[HSE06] an O vacancy with 2 N in place of 2 O beside it near the interface of amorphous SiO2 on amorphous InGaZnO4 (model 2), 0.5 Å into the amorphous InGaZnO4 from interface 2 (remark: one site in one model; a metastable level; the defect moves or rebonds away from this site; includes a wider rearrangement of the stack; an unsure charge correction; this method missed its lab check): Fermi level above the amorphous InGaZnO4 VBM at which charge states +3 and +2 have equal formation energy = 1.24 eV